Relaxed structures from a DFT study of the etch step (*Si)(*SiH)2Si(OH) + HF(g) → (*SiH)2SiF(OH) + *SiH (HF breaking the Si-Si back bond) on Si(110), with one H on each top Si atom

They can include metastable forms, forms that only their symmetry keeps from distorting, and reference structures, such as a clean host or a free molecule. Many lattices were held, and may come from another functional. Learned potentials proposed many of the starting structures, and made any amorphous part.

A slab (1 F, 25 H, 1 O and 60 Si atoms), relaxed in r2SCAN+rVV10 with the first 24 atoms held:
87
Lattice="11.531 0 0 0 10.8715 0 0 0 25" pbc="T T F"
H 0 0.874 6
H 3.844 0.874 6
H 7.687 0.874 6
H 1.922 3.203 6
H 5.766 3.203 6
H 9.609 3.203 6
H 0 6.309 6
H 3.844 6.309 6
H 7.687 6.309 6
H 1.922 8.639 6
H 5.766 8.639 6
H 9.609 8.639 6
Si 0 0 7.214
Si 3.844 0 7.214
Si 7.687 0 7.214
Si 1.922 4.077 7.214
Si 5.766 4.077 7.214
Si 9.609 4.077 7.214
Si 0 5.436 7.214
Si 3.844 5.436 7.214
Si 7.687 5.436 7.214
Si 1.922 9.513 7.214
Si 5.766 9.513 7.214
Si 9.609 9.513 7.214
Si 3.844 1.358 9.127
Si 7.688 1.36 9.123
Si 11.53 1.36 9.127
Si 1.923 2.717 9.127
Si 5.765 2.717 9.126
Si 9.608 2.719 9.127
Si 0 6.795 9.126
Si 3.844 6.798 9.122
Si 7.687 6.795 9.128
Si 1.921 8.154 9.126
Si 5.766 8.154 9.128
Si 9.609 8.152 9.127
Si 7.689 0 11.037
Si 11.527 -0.001 11.043
Si 1.924 4.078 11.043
Si 5.765 4.079 11.044
Si 9.609 4.078 11.045
Si 0.001 5.432 11.041
Si 3.846 5.439 11.037
Si 7.685 5.436 11.048
Si 1.918 9.516 11.04
Si 5.769 9.514 11.047
Si 9.607 9.507 11.047
Si 3.844 10.869 11.045
Si 3.847 6.822 12.936
Si 0.001 1.358 12.962
Si 3.845 1.355 12.965
Si 7.691 1.356 12.952
Si 1.925 2.715 12.959
Si 5.766 2.715 12.962
Si 9.61 2.717 12.961
Si 0 6.787 12.96
Si 7.676 6.784 12.975
Si 9.607 8.139 12.964
Si 1.913 8.157 12.955
Si 5.773 8.174 12.98
Si 3.835 5.461 14.837
Si 1.926 4.096 14.857
Si 5.737 4.091 14.874
Si 9.61 4.073 14.878
Si 7.682 5.408 14.893
Si 11.526 5.424 14.875
Si 1.923 9.516 14.866
Si 5.777 9.543 14.901
Si 9.616 9.511 14.864
Si 0.003 10.857 14.867
Si 3.839 10.862 14.877
Si 7.711 10.869 14.863
H 7.787 0.896 16.047
H 0.001 0.856 16.082
H 3.793 0.864 16.087
H 1.961 3.232 16.08
H 9.623 3.197 16.089
H 0.001 6.296 16.088
H 3.836 6.32 16.062
H 7.679 6.286 16.102
H 1.917 8.64 16.077
H 9.615 8.646 16.081
H 5.78 8.66 16.104
O 5.632 3.15 16.277
H 4.734 3.111 16.63
H 6.087 1.793 17.215
F 6.015 1.073 17.82

A slab (1 F, 25 H, 1 O and 60 Si atoms), relaxed in r2SCAN+rVV10 with the first 24 atoms held:
87
Lattice="11.531 0 0 0 10.8715 0 0 0 25" pbc="T T F"
H 0 0.874 6
H 3.844 0.874 6
H 7.687 0.874 6
H 1.922 3.203 6
H 5.766 3.203 6
H 9.609 3.203 6
H 0 6.309 6
H 3.844 6.309 6
H 7.687 6.309 6
H 1.922 8.639 6
H 5.766 8.639 6
H 9.609 8.639 6
Si 0 0 7.214
Si 3.844 0 7.214
Si 7.687 0 7.214
Si 1.922 4.077 7.214
Si 5.766 4.077 7.214
Si 9.609 4.077 7.214
Si 0 5.436 7.214
Si 3.844 5.436 7.214
Si 7.687 5.436 7.214
Si 1.922 9.513 7.214
Si 5.766 9.513 7.214
Si 9.609 9.513 7.214
Si 0 1.361 9.127
Si 3.841 1.357 9.126
Si 7.691 1.357 9.126
Si 1.922 2.719 9.129
Si 5.766 2.708 9.106
Si 9.609 2.719 9.13
Si 0 6.794 9.127
Si 3.842 6.797 9.132
Si 7.689 6.797 9.132
Si 1.919 8.154 9.129
Si 5.766 8.152 9.125
Si 9.612 8.154 9.129
Si 0 0.008 11.05
Si 1.924 4.083 11.045
Si 5.766 4.077 11
Si 9.607 4.083 11.046
Si 0 5.44 11.05
Si 1.916 9.509 11.049
Si 5.766 9.51 11.042
Si 9.616 9.508 11.05
Si 3.841 10.863 11.04
Si 7.692 10.862 11.04
Si 3.847 5.436 11.053
Si 7.685 5.436 11.052
Si 5.768 2.679 12.866
Si 3.838 1.349 12.957
Si 7.696 1.348 12.957
Si 0.001 1.385 12.959
Si 1.936 2.727 12.962
Si 9.596 2.728 12.965
Si -0.001 6.787 12.978
Si 3.856 6.792 12.98
Si 7.674 6.789 12.98
Si 1.924 8.149 12.971
Si 9.605 8.148 12.971
Si 5.766 8.161 12.966
H 5.768 3.613 14.027
Si 0 0.014 14.856
Si 1.95 4.074 14.884
Si 9.583 4.074 14.889
Si 0.001 5.394 14.875
Si 1.916 9.539 14.867
Si 5.766 9.525 14.876
Si 9.616 9.538 14.869
Si 3.846 10.868 14.875
Si 7.686 10.868 14.877
Si 3.734 5.606 15.016
Si 7.809 5.619 15.022
H 3.235 6.643 15.977
H 8.307 6.661 15.974
H 0.001 0.879 16.076
H 3.847 0.879 16.079
H 7.683 0.881 16.08
H 1.936 3.193 16.091
H 9.596 3.193 16.095
Si 5.777 4.977 16.054
H 0.004 6.263 16.091
H 5.765 8.64 16.082
H 1.889 8.695 16.098
H 9.648 8.696 16.101
F 5.741 3.406 16.416
O 5.874 5.795 17.477
H 5.118 5.769 18.07

A slab (1 F, 25 H, 1 O and 60 Si atoms), relaxed in r2SCAN+rVV10 with the first 24 atoms held:
87
Lattice="11.531 0 0 0 10.8715 0 0 0 25" pbc="T T F"
H 0 0.874 6
H 3.844 0.874 6
H 7.687 0.874 6
H 1.922 3.203 6
H 5.766 3.203 6
H 9.609 3.203 6
H 0 6.309 6
H 3.844 6.309 6
H 7.687 6.309 6
H 1.922 8.639 6
H 5.766 8.639 6
H 9.609 8.639 6
Si 0 0 7.214
Si 3.844 0 7.214
Si 7.687 0 7.214
Si 1.922 4.077 7.214
Si 5.766 4.077 7.214
Si 9.609 4.077 7.214
Si 0 5.436 7.214
Si 3.844 5.436 7.214
Si 7.687 5.436 7.214
Si 1.922 9.513 7.214
Si 5.766 9.513 7.214
Si 9.609 9.513 7.214
Si 3.843 1.359 9.126
Si 7.689 1.358 9.127
Si 11.529 1.358 9.127
Si 1.921 2.716 9.127
Si 5.766 2.715 9.122
Si 9.609 2.718 9.127
Si 0 6.795 9.127
Si 3.844 6.798 9.124
Si 7.689 6.796 9.127
Si 1.921 8.154 9.127
Si 5.767 8.154 9.127
Si 9.61 8.154 9.127
Si 7.69 0 11.047
Si 1.921 4.078 11.043
Si 5.765 4.085 11.031
Si 9.61 4.077 11.044
Si 0 5.437 11.045
Si 3.841 5.438 11.04
Si 7.689 5.437 11.045
Si 1.919 9.514 11.044
Si 5.77 9.511 11.046
Si 9.608 9.506 11.05
Si 3.845 10.866 11.04
Si 11.528 10.87 11.046
Si 3.845 1.366 12.949
Si 5.769 2.723 12.943
Si 7.692 1.362 12.964
Si 11.528 1.361 12.963
Si 1.92 2.72 12.961
Si 9.61 2.727 12.967
Si 0 6.791 12.969
Si 3.843 6.802 12.954
Si 7.683 6.776 12.977
Si 5.77 8.15 12.963
Si 9.605 8.143 12.97
Si 1.919 8.156 12.963
Si 3.851 10.857 14.848
Si 1.92 4.089 14.869
Si 5.754 4.087 14.856
Si 9.613 4.071 14.893
Si 3.837 5.438 14.863
Si 7.689 5.414 14.905
Si 11.526 5.424 14.88
Si 1.921 9.525 14.874
Si 5.777 9.521 14.871
Si 9.612 9.516 14.874
Si 7.697 10.866 14.874
Si 11.53 10.865 14.873
H 0 0.865 16.087
H 3.854 0.867 16.067
H 7.698 0.863 16.089
H 1.937 3.213 16.08
H 9.638 3.179 16.086
H 0.007 6.302 16.088
H 3.846 6.305 16.08
H 7.674 6.302 16.104
H 1.937 8.657 16.089
H 5.761 8.657 16.089
H 9.611 8.65 16.091
O 5.777 3.106 16.229
H 5.109 2.411 16.293
H 6.916 3.344 17.38
F 7.64 3.588 17.938

A slab (1 F, 25 H, 1 O and 60 Si atoms), relaxed in r2SCAN+rVV10 with the first 24 atoms held:
87
Lattice="11.531 0 0 0 10.8715 0 0 0 25" pbc="T T F"
H 0 0.874 6
H 3.844 0.874 6
H 7.687 0.874 6
H 1.922 3.203 6
H 5.766 3.203 6
H 9.609 3.203 6
H 0 6.309 6
H 3.844 6.309 6
H 7.687 6.309 6
H 1.922 8.639 6
H 5.766 8.639 6
H 9.609 8.639 6
Si 0 0 7.214
Si 3.844 0 7.214
Si 7.687 0 7.214
Si 1.922 4.077 7.214
Si 5.766 4.077 7.214
Si 9.609 4.077 7.214
Si 0 5.436 7.214
Si 3.844 5.436 7.214
Si 7.687 5.436 7.214
Si 1.922 9.513 7.214
Si 5.766 9.513 7.214
Si 9.609 9.513 7.214
Si 3.843 1.359 9.126
Si 7.688 1.358 9.127
Si 11.529 1.358 9.128
Si 1.92 2.716 9.127
Si 5.766 2.716 9.123
Si 9.609 2.718 9.127
Si 0 6.796 9.126
Si 3.843 6.798 9.124
Si 7.688 6.796 9.128
Si 1.921 8.154 9.127
Si 5.767 8.154 9.127
Si 9.609 8.154 9.128
Si 7.689 0 11.047
Si 1.92 4.078 11.042
Si 5.765 4.085 11.032
Si 9.61 4.077 11.043
Si -0.001 5.438 11.044
Si 3.841 5.438 11.039
Si 7.689 5.436 11.047
Si 1.919 9.514 11.043
Si 5.77 9.511 11.046
Si 3.845 10.867 11.041
Si 11.527 10.869 11.046
Si 9.606 9.507 11.05
Si 3.845 1.366 12.95
Si 5.77 2.721 12.944
Si 7.693 1.361 12.964
Si 11.529 1.36 12.962
Si 1.919 2.72 12.961
Si 9.612 2.724 12.963
Si -0.001 6.793 12.966
Si 3.842 6.803 12.952
Si 7.682 6.775 12.98
Si 9.604 8.144 12.971
Si 1.918 8.158 12.962
Si 5.77 8.151 12.965
Si 3.849 10.857 14.849
Si 1.919 4.09 14.868
Si 5.752 4.086 14.857
Si 9.618 4.067 14.888
Si 3.837 5.437 14.859
Si 7.692 5.406 14.904
Si 11.526 5.426 14.875
Si 1.918 9.526 14.874
Si 5.776 9.523 14.872
Si 9.612 9.517 14.875
Si 7.697 10.867 14.877
Si 11.528 10.867 14.874
H 3.853 0.871 16.066
H 7.701 0.864 16.092
H 11.527 0.866 16.087
H 1.934 3.214 16.079
H 9.652 3.175 16.079
H 0.003 6.301 16.086
H 3.851 6.303 16.077
H 7.677 6.294 16.104
H 9.614 8.649 16.091
H 1.934 8.655 16.088
H 5.757 8.656 16.089
O 5.762 3.115 16.235
H 5.127 2.387 16.269
H 6.965 3.227 17.338
F 7.722 3.402 17.879

A slab (1 F, 25 H, 1 O and 60 Si atoms), relaxed in r2SCAN+rVV10 with the first 24 atoms held:
87
Lattice="11.531 0 0 0 10.8715 0 0 0 25" pbc="T T F"
H 0 0.874 6
H 3.844 0.874 6
H 7.687 0.874 6
H 1.922 3.203 6
H 5.766 3.203 6
H 9.609 3.203 6
H 0 6.309 6
H 3.844 6.309 6
H 7.687 6.309 6
H 1.922 8.639 6
H 5.766 8.639 6
H 9.609 8.639 6
Si 0 0 7.214
Si 3.844 0 7.214
Si 7.687 0 7.214
Si 1.922 4.077 7.214
Si 5.766 4.077 7.214
Si 9.609 4.077 7.214
Si 0 5.436 7.214
Si 3.844 5.436 7.214
Si 7.687 5.436 7.214
Si 1.922 9.513 7.214
Si 5.766 9.513 7.214
Si 9.609 9.513 7.214
Si -0.001 1.359 9.127
Si 3.844 1.358 9.128
Si 7.687 1.359 9.127
Si 1.922 2.716 9.127
Si 5.765 2.716 9.123
Si 9.608 2.717 9.126
Si 0.001 6.795 9.126
Si 3.843 6.797 9.125
Si 7.687 6.796 9.127
Si 1.921 8.154 9.126
Si 5.766 8.154 9.128
Si 9.61 8.153 9.126
Si 0 -0.001 11.044
Si 3.844 0 11.048
Si 7.688 0 11.047
Si 1.923 4.075 11.045
Si 5.763 4.081 11.034
Si 9.609 4.078 11.042
Si 0.002 5.432 11.041
Si 3.842 5.438 11.041
Si 7.685 5.435 11.043
Si 1.922 9.514 11.042
Si 5.766 9.514 11.046
Si 9.609 9.51 11.045
Si 0.003 1.36 12.961
Si 3.845 1.36 12.967
Si 7.685 1.373 12.96
Si 1.925 2.72 12.967
Si 5.76 2.73 12.954
Si 9.613 2.721 12.96
Si 0.003 6.788 12.958
Si 3.843 6.798 12.957
Si 7.679 6.785 12.968
Si 9.608 8.138 12.955
Si 1.919 8.152 12.957
Si 5.765 8.155 12.965
Si 7.695 10.84 14.843
Si 1.928 4.089 14.875
Si 5.754 4.064 14.887
Si 9.615 4.087 14.868
Si 0.005 5.427 14.871
Si 3.847 5.435 14.868
Si 7.681 5.413 14.882
Si 1.924 9.515 14.866
Si 5.756 9.523 14.878
Si 9.62 9.507 14.859
Si 0.003 10.858 14.865
Si 3.837 10.868 14.881
H 7.731 0.815 16.085
H 3.818 0.856 16.099
H 11.521 0.852 16.084
H 1.926 3.217 16.088
H 9.636 3.203 16.072
H 3.839 6.312 16.08
H 7.692 6.292 16.092
H 11.529 6.305 16.08
H 1.918 8.642 16.079
H 9.607 8.645 16.081
H 5.776 8.651 16.091
O 5.675 3.006 16.159
H 6.238 3.148 16.933
H 7.884 1.881 17.338
F 7.711 2.552 17.966

A slab (1 F, 25 H, 1 O and 60 Si atoms), relaxed in r2SCAN+rVV10 with the first 24 atoms held:
87
Lattice="11.531 0 0 0 10.8715 0 0 0 25" pbc="T T F"
H 0 0.874 6
H 3.844 0.874 6
H 7.687 0.874 6
H 1.922 3.203 6
H 5.766 3.203 6
H 9.609 3.203 6
H 0 6.309 6
H 3.844 6.309 6
H 7.687 6.309 6
H 1.922 8.639 6
H 5.766 8.639 6
H 9.609 8.639 6
Si 0 0 7.214
Si 3.844 0 7.214
Si 7.687 0 7.214
Si 1.922 4.077 7.214
Si 5.766 4.077 7.214
Si 9.609 4.077 7.214
Si 0 5.436 7.214
Si 3.844 5.436 7.214
Si 7.687 5.436 7.214
Si 1.922 9.513 7.214
Si 5.766 9.513 7.214
Si 9.609 9.513 7.214
Si 0.001 1.36 9.126
Si 3.844 1.359 9.127
Si 7.687 1.358 9.127
Si 1.923 2.717 9.126
Si 5.766 2.717 9.124
Si 9.609 2.717 9.127
Si 0 6.796 9.126
Si 3.844 6.796 9.127
Si 7.688 6.797 9.125
Si 1.922 8.153 9.127
Si 5.765 8.154 9.128
Si 9.61 8.154 9.126
Si 0.001 -0.001 11.044
Si 3.844 0.001 11.047
Si 7.687 0.001 11.048
Si 1.922 4.078 11.041
Si 5.768 4.081 11.037
Si 9.608 4.076 11.045
Si 3.845 5.435 11.044
Si 7.688 5.438 11.041
Si 11.53 5.433 11.04
Si 1.923 9.511 11.045
Si 5.765 9.514 11.047
Si 9.609 9.514 11.041
Si 3.847 1.374 12.958
Si 7.685 1.361 12.967
Si 11.528 1.361 12.96
Si 1.918 2.72 12.958
Si 5.771 2.731 12.959
Si 9.606 2.72 12.966
Si 3.851 6.787 12.968
Si 7.687 6.798 12.957
Si 11.528 6.79 12.957
Si 1.923 8.14 12.956
Si 5.765 8.157 12.966
Si 9.611 8.152 12.955
Si 3.835 10.846 14.844
Si 1.914 4.088 14.864
Si 5.776 4.07 14.893
Si 9.602 4.089 14.874
Si 3.847 5.415 14.882
Si 7.684 5.437 14.867
Si 11.524 5.428 14.869
Si 1.912 9.509 14.86
Si 5.773 9.527 14.879
Si 9.607 9.515 14.864
Si 7.695 10.869 14.881
Si 11.527 10.858 14.864
H 3.797 0.829 16.08
H 0.005 0.852 16.083
H 7.715 0.858 16.098
H 1.888 3.202 16.068
H 9.605 3.217 16.087
H 0.002 6.304 16.08
H 3.832 6.295 16.091
H 7.694 6.314 16.079
H 1.925 8.649 16.081
H 9.615 8.643 16.078
H 5.754 8.657 16.093
O 5.859 3.028 16.177
H 5.265 3.147 16.931
H 3.58 1.938 17.332
F 3.791 2.605 17.95

A slab (1 F, 25 H, 1 O and 60 Si atoms), relaxed in r2SCAN+rVV10 with the first 24 atoms held:
87
Lattice="11.531 0 0 0 10.8715 0 0 0 25" pbc="T T F"
H 0 0.874 6
H 3.844 0.874 6
H 7.687 0.874 6
H 1.922 3.203 6
H 5.766 3.203 6
H 9.609 3.203 6
H 0 6.309 6
H 3.844 6.309 6
H 7.687 6.309 6
H 1.922 8.639 6
H 5.766 8.639 6
H 9.609 8.639 6
Si 0 0 7.214
Si 3.844 0 7.214
Si 7.687 0 7.214
Si 1.922 4.077 7.214
Si 5.766 4.077 7.214
Si 9.609 4.077 7.214
Si 0 5.436 7.214
Si 3.844 5.436 7.214
Si 7.687 5.436 7.214
Si 1.922 9.513 7.214
Si 5.766 9.513 7.214
Si 9.609 9.513 7.214
Si 0 1.36 9.127
Si 3.84 1.357 9.126
Si 7.69 1.357 9.126
Si 1.922 2.72 9.129
Si 5.765 2.709 9.109
Si 9.61 2.719 9.128
Si 0 6.794 9.127
Si 3.842 6.796 9.132
Si 7.689 6.797 9.131
Si 1.919 8.154 9.128
Si 5.765 8.151 9.124
Si 9.612 8.154 9.128
Si 0.001 0.008 11.049
Si 1.924 4.082 11.046
Si 5.765 4.078 11.006
Si 9.608 4.083 11.043
Si 0 5.439 11.05
Si 1.915 9.508 11.049
Si 5.765 9.51 11.04
Si 9.616 9.51 11.047
Si 3.84 10.862 11.038
Si 7.69 10.862 11.038
Si 3.846 5.436 11.054
Si 7.685 5.435 11.051
Si 5.763 2.675 12.872
Si 3.836 1.344 12.956
Si 7.692 1.346 12.955
Si 0 1.386 12.959
Si 1.936 2.727 12.964
Si 9.594 2.724 12.959
Si 0 6.787 12.977
Si 3.855 6.789 12.981
Si 7.676 6.796 12.973
Si 1.925 8.149 12.971
Si 5.764 8.162 12.964
Si 9.609 8.15 12.968
H 5.761 3.589 14.051
Si 0.001 0.015 14.855
Si 1.947 4.072 14.887
Si 9.581 4.071 14.879
Si 11.528 5.391 14.872
Si 1.914 9.538 14.869
Si 5.766 9.524 14.876
Si 9.617 9.54 14.865
Si 3.845 10.867 14.878
Si 7.686 10.868 14.876
Si 3.715 5.619 15.024
Si 7.799 5.605 15.002
H 8.303 6.641 15.967
H 3.207 6.663 15.968
H 3.848 0.881 16.08
H 7.684 0.88 16.08
H 11.53 0.878 16.076
H 1.928 3.19 16.093
H 9.59 3.193 16.087
Si 5.758 5.017 16.057
H 11.519 6.258 16.09
H 5.769 8.638 16.08
H 1.881 8.696 16.101
H 9.648 8.696 16.097
F 5.77 3.459 16.464
O 5.704 5.888 17.452
H 6.539 6.139 17.857

A slab (1 F, 25 H, 1 O and 60 Si atoms), relaxed in r2SCAN+rVV10 with the first 24 atoms held:
87
Lattice="11.531 0 0 0 10.8715 0 0 0 25" pbc="T T F"
H 0 0.874 6
H 3.844 0.874 6
H 7.687 0.874 6
H 1.922 3.203 6
H 5.766 3.203 6
H 9.609 3.203 6
H 0 6.309 6
H 3.844 6.309 6
H 7.687 6.309 6
H 1.922 8.639 6
H 5.766 8.639 6
H 9.609 8.639 6
Si 0 0 7.214
Si 3.844 0 7.214
Si 7.687 0 7.214
Si 1.922 4.077 7.214
Si 5.766 4.077 7.214
Si 9.609 4.077 7.214
Si 0 5.436 7.214
Si 3.844 5.436 7.214
Si 7.687 5.436 7.214
Si 1.922 9.513 7.214
Si 5.766 9.513 7.214
Si 9.609 9.513 7.214
Si 0 1.36 9.126
Si 3.84 1.357 9.125
Si 7.691 1.357 9.126
Si 1.921 2.72 9.129
Si 5.765 2.708 9.108
Si 9.61 2.719 9.128
Si 0 6.793 9.128
Si 3.842 6.797 9.131
Si 7.689 6.797 9.13
Si 1.919 8.154 9.129
Si 5.766 8.151 9.124
Si 9.612 8.154 9.128
Si 1.924 4.081 11.046
Si 5.765 4.078 11.004
Si 9.608 4.081 11.045
Si 3.846 5.435 11.05
Si 7.685 5.434 11.048
Si 1.915 9.51 11.049
Si 5.766 9.512 11.038
Si 9.617 9.51 11.049
Si 3.84 10.862 11.039
Si 7.692 10.863 11.039
Si 0 0.01 11.051
Si 0 5.438 11.051
Si 5.765 2.676 12.872
Si 3.837 1.346 12.956
Si 7.694 1.347 12.957
Si 0 1.387 12.962
Si 1.937 2.729 12.967
Si 9.595 2.73 12.966
Si 0 6.787 12.978
Si 3.854 6.79 12.974
Si 7.677 6.789 12.972
Si 1.924 8.148 12.969
Si 9.607 8.148 12.968
Si 5.765 8.156 12.956
H 5.763 3.593 14.048
Si 0 0.015 14.857
Si 1.949 4.079 14.888
Si 9.582 4.079 14.888
Si 0 5.397 14.878
Si 1.914 9.536 14.868
Si 5.766 9.524 14.863
Si 9.618 9.536 14.867
Si 3.844 10.866 14.877
Si 7.688 10.866 14.877
Si 3.733 5.612 15.01
Si 7.799 5.611 15.007
H 3.237 6.661 15.959
H 8.294 6.661 15.957
H -0.001 0.875 16.079
H 3.854 0.876 16.082
H 7.677 0.874 16.083
H 1.939 3.198 16.094
H 9.591 3.197 16.093
Si 5.767 4.988 16.066
H 0 6.269 16.091
H 5.766 8.636 16.073
H 1.883 8.693 16.099
H 9.649 8.694 16.099
F 5.764 3.432 16.45
O 5.769 5.696 17.55
H 5.797 6.656 17.584

A slab (1 F, 25 H, 1 O and 60 Si atoms), relaxed in r2SCAN+rVV10 with the first 24 atoms held:
87
Lattice="11.531 0 0 0 10.8715 0 0 0 25" pbc="T T F"
H 0 0.874 6
H 3.844 0.874 6
H 7.687 0.874 6
H 1.922 3.203 6
H 5.766 3.203 6
H 9.609 3.203 6
H 0 6.31 6
H 3.844 6.31 6
H 7.687 6.31 6
H 1.922 8.639 6
H 5.766 8.639 6
H 9.609 8.639 6
Si 0 0 7.214
Si 3.844 0 7.214
Si 7.687 0 7.214
Si 1.922 4.077 7.214
Si 5.766 4.077 7.214
Si 9.609 4.077 7.214
Si 0 5.436 7.214
Si 3.844 5.436 7.214
Si 7.687 5.436 7.214
Si 1.922 9.513 7.214
Si 5.766 9.513 7.214
Si 9.609 9.513 7.214
Si 0 1.36 9.127
Si 3.84 1.358 9.126
Si 7.691 1.357 9.126
Si 1.921 2.72 9.129
Si 5.766 2.709 9.109
Si 9.61 2.72 9.129
Si 0 6.794 9.128
Si 3.842 6.797 9.132
Si 7.689 6.797 9.132
Si 1.919 8.154 9.129
Si 5.765 8.151 9.124
Si 9.612 8.154 9.128
Si 1.923 4.082 11.045
Si 5.765 4.078 11.005
Si 9.607 4.082 11.046
Si 1.915 9.51 11.049
Si 5.767 9.509 11.04
Si 9.616 9.508 11.05
Si 3.841 10.861 11.038
Si 7.692 10.862 11.039
Si -0.001 0.008 11.05
Si -0.001 5.439 11.051
Si 3.845 5.436 11.053
Si 7.684 5.436 11.053
Si 5.766 2.674 12.87
Si 3.838 1.345 12.954
Si 7.695 1.345 12.956
Si -0.001 1.386 12.96
Si 1.936 2.724 12.961
Si 9.594 2.728 12.964
Si 3.854 6.794 12.977
Si 7.674 6.789 12.98
Si 11.529 6.787 12.978
Si 1.922 8.15 12.97
Si 9.605 8.148 12.972
Si 5.766 8.162 12.964
H 5.765 3.591 14.046
Si -0.001 0.014 14.856
Si 1.949 4.072 14.881
Si 9.582 4.073 14.887
Si 0.001 5.391 14.874
Si 1.914 9.539 14.867
Si 5.766 9.524 14.876
Si 9.616 9.538 14.869
Si 3.846 10.867 14.876
Si 7.685 10.868 14.878
Si 3.731 5.605 15.009
Si 7.813 5.621 15.024
H 3.227 6.642 15.971
H 8.319 6.664 15.969
H 0 0.877 16.077
H 3.848 0.881 16.078
H 7.681 0.882 16.08
H 1.937 3.193 16.09
H 9.597 3.19 16.092
Si 5.775 5.005 16.056
H 0.006 6.259 16.091
H 5.766 8.637 16.08
H 1.884 8.695 16.098
H 9.649 8.697 16.102
F 5.757 3.443 16.446
O 5.845 5.86 17.459
H 5.032 5.985 17.957
